1. rhombohedral Sc₂(SO₄)₃ (101̄4) in R3̄c, ScO₂-terminated, with O beneath: r2SCAN meta-GGA outward relaxation of surface O atoms relative to the slab center 0.15 Å, outward relaxation of surface Sc atoms relative to the slab center -0.39 Å